{"compound": "Cu4OS3", "space_group": "I-42m", "system": "pressurized to 5 GPa", "method": "PBEsol+DMFT", "largest lasting moment of a d shell in the paramagnet [μB]": 0.026, "largest instantaneous moment of a d shell [μB]": 0.538, "mass enhancement of the quasiparticles": 1.036}